{"compound": "Li4Mn3FeAs4O16", "space_group": "Pm, No. 6", "method": "PBE+U", "remark": "not the ground state; doubtful: it includes the strain energy of another functional's geometry", "mixing energy relative to LiMnAsO4 and LiFeAsO4 in the Pnma structure [meV/atom]": 0.532}